- stannite Cu$_2$BeSnS$_4$, conduction-band electrons: r2SCAN+SOC (remark: The undoped crystal's own electrons and holes change the coefficient by 10 μV/K or more up to 10¹⁸ per cm³ at 600 K and up to 10¹⁹ at 900 K, and the second set's often at heavier doping and lower temperature too. Those values hang on the gap, and on giving electrons and holes the same relaxation time. r2SCAN usually makes a gap too narrow. HSE06 gives these bands a gap of 1.16 eV) thermopower at 300 K for a doping level of 1e+18 cm⁻³ -293 uV/K, thermopower at 300 K for a doping level of 1e+19 cm⁻³ -138 uV/K, thermopower at 300 K for a doping level of 1e+20 cm⁻³ -97 uV/K, thermopower at 300 K for a doping level of 1e+21 cm⁻³ -29 uV/K